Calculated properties

Formula & Space group & System & Theory & Theoretical bandgap [eV] & experimental value \\
\hline
Hf2S3Se & P-3m1 & - & HSEsol & 1.44 & - \\
Ca2MgSe3 & Immm & (100) face, 6.1 Å film & HISS & 1.51 & - \\
stannite-type Cu2HgGeS4 & - & (100) face, 13.6 Å film & HSE & 0.00 & bulk Cu2HgGeS4 (high-temperature orthorhombic, Pmn21): band gap 1.6 eV \\
ordered Hf0.25Zr0.75IrNi & Cm & - & GGA-PBEsol & 0.00 & - \\
Sr3ZnIn & Cmcm & - & HSE & 0.00 & - \\
Ni5Pd3Cu4Sn4 & Pmmm & - & HSEsol+SOC & 0.00 & - \\
MgSc3Ir2 & - & (110)-oriented slab, about 9 Å thick (on the ordered crystal's own axes), with Pt for the outermost Ir & vdW-DF3-opt2 & 0.00 & - \\
Ta3VW2 & P4/mmm & (110) surface, 9.0 Å film & r²SCAN & 0.00 & - \\
ordered MoS0.5SeTe0.5 & Cm & - & HSE06+D3 & 1.25 & - \\
SrRuTeO6 & P312 & - & HSE & 1.90 & - \\
ReGa3 & P42/mnm & (100) surface, 6.5 Å film & r²SCAN & 0.00 & - \\
MgZn2F6 & P-31m & (10-10) surface, 13.3 Å film & r²SCAN & 5.12 & - \\